Calculated properties

Task: estimate the r2SCAN meta-GGA result for substitutional Ru (Ni site) at the (101) twin boundary of NiSi in the MnP structure (boundary loaded with 0.99 solute atoms per nm²) (remark: a lower structure may exist; the solute's site lies off the boundary plane).
Answer: closest Ru-Si approach 2.31 Å, closest Ru-Ni approach 2.66 Å, net atomic charge of the Ru solute from Bader analysis -1.14 e and segregation-induced normal expansion of the grain boundary, relative to the undecorated boundary 0.03 Å

Q: What does r2SCAN meta-GGA give for RuSi (Pm-3m) (in compression along [111], other stresses relaxed) (remark: past the first instability in r2SCAN)?
A: The min. Ru-Si distance at max. stress (neighbors defined at zero strain) is 1.77 Å, the maximum Ru–Si bond length at peak stress (bonds as defined in the unstrained crystal) is 2.76 Å, the smallest ruthenium–ruthenium separation at maximum stress between atoms that were neighbours at zero strain is 2.94 Å, the length of the longest original Ru–Ru bond at the stress maximum is 2.94 Å, the smallest silicon–silicon separation at maximum stress between atoms that were neighbours at zero strain is 2.94 Å and the length of the longest original Si–Si bond at the stress maximum is 2.94 Å.